{"compound": "Ga4BAs5", "space_group": "I-4", "system": "neutral As vacancy (next to 4 Ga), 40-atom cell, from the pure elements", "method": "DFT (PBEsol)", "remark": "doubtful", "E_form [eV]": 2.82}
{"compound": "NaLiMnI₂Br₂", "space_group": "C2, monoclinic", "method": "r2SCAN+rVV10", "remark": "doubtful", "electron band mass [m0]": 4.61}
{"compound": "Sc₃Sn(111) slab", "space_group": "Pm3̄m, cubic", "system": "film 5.1 angstroms in thickness", "method": "DFT (PBEsol)", "surface formation energy [J m-2]": 1.20}
{"compound": "PtAu₇", "space_group": "Fm3̄m, cubic", "system": "neutral Au on the Pt site, 32-atom supercell", "method": "r2SCAN+SOC", "N(E) within ~0.4 eV of E_F [states/eV per atom]": 0.286}
{"compound": "cubic perovskite BaSnO₃", "system": "Co substituting for Sn, site fraction 1/8", "method": "r2SCAN+rVV10", "net magnetic moment of the simulation cell (spin only) [μ_B]": 5, "maximum spin magnetic moment on a single atom [μ_B]": 3.240}
{"compound": "AgAu₃Hg₄S₄", "space_group": "P1̄, triclinic", "method": "DFT (r2SCAN)", "cell volume per atom [Å³ per atom]": 24.8}
{"compound": "VFe₂Sn₃", "space_group": "Cmmm, orthorhombic", "method": "DFT (r2SCAN)", "E_form [eV per atom]": 0.05}
{"compound": "Ti₂Au₃", "space_group": "I4/mmm, tetragonal", "method": "r2SCAN-L", "N(E) within ~0.4 eV of E_F [states/eV per atom]": 0.798, "spin polarization ratio near the Fermi energy [%]": 25.20, "maximum spin magnetic moment on a single atom [μ_B]": 0.649}